DFT results

Task: estimate the BEEF-vdW on rescaled rev-vdW-DF2 geometries result for Ta in place of one Pd atom in the top plane of the Pd(100) surface (remark: the same calculation in rev-vdW-DF2 missed its lab check on pure metals).
Answer: E_sub (Ta replacing Pd, solid Ta and Pd as references) -1.80 eV and E_segr from a like site at 3.9 Å depth to this site (negative if exothermic) 1.14 eV

Task: estimate the DFT (LDA) result for (Zn, Hf)-codoped w-AlN with Zn on 8.33% and Hf on 8.33% of cation sites (film orientation (0001), 0% biaxial strain, single quasi-random Al40Zn4Hf4N48 supercell, mono-domain) (remark: not checked against measurements).
Answer: elastic stiffness constant C11 355 GPa, elastic stiffness constant C12 148 GPa, elastic stiffness constant C13 123 GPa, elastic stiffness constant C33 311 GPa and elastic stiffness constant C44 101 GPa

Q: What does r²SCAN-D4//PBE0-D3(BJ) give for the gas-phase reaction ScCl3 + H2O → ScCl2(OH) + HCl (remark: not checked against measurements)?
A: The reaction enthalpy change, ΔH_rxn (298 K) is 27.6 kJ/mol.

Q: What does DFT (r2SCAN) give for t-phase (P42/nmc) Hf0.5Zr0.5O2 with Al and Ga dopants on 3.12% and 3.12% of the cation sites and compensating vacancies on 1.56% of the O sublattice (zero external stress, random alloy modelled by one Hf15Zr15AlGaO63 SQS) (remark: the same calculation in r2SCAN+rVV10 missed its lab check)?
A: The energy difference from the polar Pca2_1 phase, E − E(Pca2_1) is 12.0 meV per formula unit.

Task: estimate the DD-PBE0 result for an O vacancy in amorphous In-Ga-Zn oxide (In:Ga:Zn = 1:3:6) (mean over sites) (remark: a learned potential made the glass; may be too deep; leaves out levels buried in the valence band, so may be too shallow; some of its traps are shallow in r2SCAN, and may ionise in a larger cell).
Answer: occupied Kohn–Sham defect level relative to the CBM, q = 0 -2.65 eV

Task: estimate the transition-state theory on rev-vdW-DF2//r²SCAN+rVV10 result for the reaction [CHO2]* + MoCl5 → Cl* + [CHO2]MoCl4 at a full inhibitor layer of HCOOH (bound by HCOOH + NH2* → CHO2* + NH3; 4.3 per nm²) on amorphous Si3N4 with 4.3 NH2 and 4.3 NH per nm² (1.16 nm² cell, gas at 10 Pa) (remark: not checked against measurements; its edge-sharing tetrahedra may be unusually reactive; one patch of a glass that a learned potential made; the slab has a lower form; with estimated vibrations).
Answer: log10 of the rate constant from the adsorbed state in s⁻¹ at 400 °C -3.2

Q: What does harmonic transition-state theory on r²SCAN+rVV10//rev-vdW-DF2 give for the elementary step CH2C(O)CHC(CH2)O* + * → CH2C(CH)O* + CH2CO* on Ni(111) (remark: the same calculation in rev-vdW-DF2 missed its lab check on barriers)?
A: The log₁₀ of the forward rate constant kf (s⁻¹) at 200 °C is 1.2, the log₁₀ of the forward rate constant kf (s⁻¹) at 300 °C is 3.4, the log₁₀ of the forward rate constant kf (s⁻¹) at 400 °C is 5.0 and the 300 °C reverse rate constant per site at unit coverages, log10(k/s⁻¹) is 10.7.

Q: What does RPBE give for C_i in nickel disilicide (Fm-3m) (remark: not checked against measurements; the real crystal may never be dilute in its defects)?
A: The E_f − E_f,min for C sites, Ni-rich limit bounded by zero native defect formation energy is 0.02 eV, the E_f − E_f,min for C sites, Si-rich limit bounded by zero native defect formation energy is 1.33 eV and the formation energy relative to the most stable C site, at the midpoint of the chemical potential range is 0.68 eV.